Calculated properties

Compound & Space group & Case & measured & Method & Result \\
\hline
ThNpF9 & P422 & - & - & r2SCAN meta-GGA & density 7.73 g/cm³; energy above competing phases 81 meV/atom; cohesive energy 5.55 eV/atom \\
TiC & P6_3/mmc, no. 194 & - & TiC (Fm-3m): cohesive energy 328 kcal/mol; TiC (cubic, Fm-3m): density 4.93 g/cm³ (293 K) & r2SCAN meta-GGA & density 4.76 g/cm³; energy above competing phases 232 meV/atom; cohesive energy 6.90 eV/atom; states at Fermi level 0.19 per eV per atom \\
ScNbRh2 & Fm-3m, no. 225 & - & - & DFT (PBE) & density 8.63 g/cm³; energy above competing phases 135 meV/atom; cohesive energy 6.22 eV/atom; states at Fermi level 1.18 per eV per atom \\
Cs2Pt & Pnma, no. 62 & - & - & r2SCAN+rVV10 & density 6.77 g/cm³; cohesive energy 2.67 eV/atom \\
Cr(SO4)F & C2/c, no. 15 & - & - & r2SCAN+U & density 3.46 g/cm³ \\
CaP4 & P2_1/c, no. 14 & - & - & r2SCAN meta-GGA & density 2.35 g/cm³; energy above competing phases 12 meV/atom; cohesive energy 3.72 eV/atom \\
RbCd3RhO5 & R3m, no. 160 & spin-unpolarized & - & r2SCAN meta-GGA & density 7.42 g/cm³; cohesive energy 3.49 eV/atom \\
LiCoBeH6 & F-43m & - & - & r2SCAN meta-GGA & density 2.62 g/cm³; cohesive energy 2.75 eV/atom \\
NaOH & P6_3/m, no. 176 & - & NaOH (Cmcm): density 2.03 g/cm³, cohesive energy 999.75 kJ/mol (enthalpy of atomisation at 298.15 K) & DFT (PBE) & density 1.48 g/cm³; energy above competing phases 27 meV/atom; cohesive energy 3.45 eV/atom \\
TmAu3In2 & P-3m1, no. 164 & - & - & DFT (PBE) & density 12.95 g/cm³; energy above competing phases 84 meV/atom; states at Fermi level 0.36 per eV per atom \\
Mn2Ge & Fm-3m, no. 225 & - & - & r2SCAN meta-GGA & density 5.70 g/cm³; cohesive energy 3.59 eV/atom \\
Sc3Ir10Ga7 & C2/m, no. 12 & - & - & r2SCAN meta-GGA & density 14.52 g/cm³; cohesive energy 5.85 eV/atom; states at Fermi level 0.22 per eV per atom \\
Os3Al4Si & P4/mmm, no. 123 & - & - & r2SCAN meta-GGA & density 10.90 g/cm³; cohesive energy 5.94 eV/atom; states at Fermi level 0.04 per eV per atom \\
Sr5Cd3 & I4/mcm, no. 140 & - & - & r2SCAN meta-GGA & density 4.08 g/cm³; cohesive energy 1.78 eV/atom \\
SrYRu3Si3 & P4/nmm, no. 129 & - & - & r2SCAN meta-GGA & density 6.23 g/cm³; cohesive energy 5.64 eV/atom; states at Fermi level 0.46 per eV per atom \\
KAuC2 & P4/mmm, no. 123 & - & - & r2SCAN meta-GGA & density 4.60 g/cm³; cohesive energy 4.75 eV/atom \\